DFT results

O4 Si1 W1 (Cmmm) by GGA-PBEsol => density ρ 8.139 g/cc, average nearest-neighbor distance ⟨d_NN⟩ 1.813 Å, length of lattice vector a 6.363 Å, b 6.601 Å, lattice parameter c 2.680 Å, mean W-site bond distance (CN = 6) 2.023 Å